| crystal | space group | case | method | remark | result |
|---|---|---|---|---|---|
| pyrite-type PbO2 | Pa-3 | - | vdW-DF-cx | - | net spin moment 0.0 μB/atom |
| LiSbO3 | Pnna | - | r2SCAN | - | density 5.42 g/cm³; formation energy ΔE_cp relative to the most competing phases -51 meV per atom; cohesive energy 4.38 eV atom⁻¹ |
| CaCr2F12 | R-3 | - | r2SCAN+rVV10 | - | density 3.19 g/cm³; formation energy ΔE_cp relative to the most competing phases 2 meV per atom; cohesive energy 4.16 eV atom⁻¹ |
| Cd2SeS | P3m1 | - | HSE06 | - | calculated minimum vertical gap between the valence and conduction bands 1.73 eV |
| Hf3Al2N | P4132 | (111) surface | r2SCAN | - | surface formation energy 2.0 J m⁻² |
| BaGe2O5 (barium digermanate) | Cmce | - | r2SCAN+rVV10 | - | E_f -2.3 eV atom⁻¹ |
| Pb2BiAsTe2 | C2/c | (1 1 -1) surface | r2SCAN+rVV10 | - | surface formation energy 0.5 J m⁻² |
| AsS2 | C2/m | - | HSE06 | - | calculated minimum vertical gap between the valence and conduction bands 1.97 eV; calculated E_g^SOC 1.64 eV |
| KNa2CuO2 | I4mm | (1 1 2) surface | r2SCAN | may be polar | surface formation energy 0.6 J m⁻² |
| Zr4Al2S | R-3m | (0001) surface | r2SCAN | on (0001) | dissociative adsorption barrier of gas-phase H2 (r2SCAN) 0 eV |
| Ba3HgIn | Cmcm | - | r2SCAN+rVV10, for its lowest face | - | surface energy 0.30 J m⁻²; work function 2.52 eV |
| SnTe3O8 | Ia-3 | - | r2SCAN | - | compression modulus 33 GPa |